crystal, symmetry, system, theory, result
monoclinic Mg2P2O7, #14, at the lattice parameters of Fe2P2O7, DFT-r2SCAN, mean nearest-neighbor separation 1.619 Å; average of the 6 shortest interatomic distances from the Mg site 2.153 Å
tetragonal MgCd2Hg2Se5, #119, +1.6% biaxial strain parallel to (001), DFT-r2SCAN, elastic strain energy 1.698 meV per atom; ⟨σ∥⟩ (tension positive) 0.612 GPa
hexagonal CoNi3, #187, -, DFT-PBEsol, calculated Eg 0.0 eV
CsIF6, R-3m, -, DFT-PBEsol, photon energy at which the absorption coefficient reaches 10 μm⁻¹ 3.958 eV; reflectivity R(λ = 589 nm) 7.629 %; n at 589 nm 1.763; extinction coefficient k at 589 nm 0.000; n at 193 nm 2.021; extinction coefficient k at 193 nm 0.750